Simulation summary

LAK on r2SCAN geometries gives an O atom (bonded to 2 In and 1 Ga; 3.17 Å from the defect) at interstitial H (charge -1; as H on metal; nearest metals In at 1.7 Å, In at 2.0 Å, Ga at 3.2 Å, Ga at 3.5 Å and In at 3.5 Å) in amorphous indium gallium oxide with an atomic In:Ga ratio of 1:1 (remark: such values missed their lab check; a learned potential made the glass; usually not the lowest form at this charge; includes a lasting rearrangement of the glass) a C_Q (e²qQ/h) of ¹⁷O of 4.72 MHz.

transition-state theory on HSE06-D3(BJ)//r2SCAN+rVV10 gives the reaction [C5H7O2]* + Ru(tmm)(CO)3 → [C5H7O2]Ru(tmm)(CO)2* + CO (Ru(tmm)(CO)3 = tricarbonyl(trimethylenemethane)ruthenium) at a full inhibitor layer of acetylacetone (enol) (bound by Hacac + OH* → C5H7O2* + H2O; 3.6 per nm²), less one molecule per cell, on a-Al2O3 slab with 7.2 surface OH per nm² (1.11 nm² cell, gas at 10 Pa) (remark: not checked against measurements; an unconfirmed saddle; one patch of a glass that a learned potential made; the slab has a lower form; with estimated vibrations) a lg(r_net / s⁻¹) per site, competing pathways excluded, T = 150 °C of -19.3, a lg(r_net / s⁻¹) per site, competing pathways excluded, T = 250 °C of -15.9 and a lg(r_net / s⁻¹) per site, competing pathways excluded, T = 350 °C of -13.6.

r²SCAN predicts that an O atom (neighbours Zn at 1.95 Å (which has 4 O), Zn at 1.98 Å (4 O), Zn at 1.98 Å (4 O), In at 2.24 Å (4 O); 3.75 Å from the defect) at an O vacancy (charge +1; the missing O was bonded to 2 In and 1 Ga; nearest metals In at 2.1 Å, Ga at 2.5 Å, In at 2.6 Å, Zn at 3.1 Å and In at 4.0 Å) in a-In–Ga–Zn–O with cation ratio In:Ga:Zn = 1:1:2 (remark: not checked against measurements; a learned potential made the glass; this form is never the stable one in HSE06) has a ¹⁷O a_iso of -64.6 MHz, a ¹⁷O hyperfine coupling A_xx (smallest-magnitude principal value) of -51.3 MHz, an intermediate-magnitude ¹⁷O A-tensor principal component of -51.4 MHz and a ¹⁷O hyperfine tensor eigenvalue of greatest magnitude of -91.2 MHz.

r2SCAN on r2SCAN+rVV10 geometries gives a proton bound to O at the 180° domain wall on (11-20) in R3c LiNbO3 (the Y wall, charge +1, defect at (0.25, 0.625, 0.875) of the non-polar parent's rhombohedral cell, one defect per 82 Å² of wall) (remark: not checked against measurements) a domain-wall motion barrier without the defect, for the same wall area of 0.214 eV.

RPBE//rev-vdW-DF2 gives surface decomposition of SiH2Cl* to SiH2* + Cl* on the Si termination of tetragonal-phase WSi2(112) (remark: not checked against measurements) an energy of reaction with all species adsorbed separately of -0.38 eV.

scalar-relativistic CCSD(T) gives an isolated pair of neutral O and Tl atoms (lowest electronic state found, head-on collision, by centre-of-mass energy) (remark: not checked against measurements) a distance of closest approach r_0 at E = 1000 eV of 0.503 angstrom and a distance of closest approach r_0 at E = 3000 eV of 0.3384 angstrom.

CCSD(T)//ωB97X-D3(BJ) predicts that the electron-induced dipolar dissociation of gaseous HC3N into CHCC⁻ and N⁺ (parent molecule: cyanoacetylene) (remark: not checked against measurements; a ground state's spin is unsure) has a thermodynamic threshold energy at 0 K of 20.98 eV.

rev-vdW-DF2 predicts that interstitial F in the Ru(0001) subsurface (the most weakly bound atom of an adsorbed layer of 10.5 F atoms/nm² (6 per cell), with the others left on the surface, most stable site 2.15 to 4.3 Å deep) has a frequency ν of the softest of the three localized F modes with the host held fixed of 447 1/cm, a F vib. freq. (fixed host, 2nd highest of 3 modes) of 450 1/cm and a highest of the three vibrational frequencies of F (host atoms fixed) of 581 1/cm.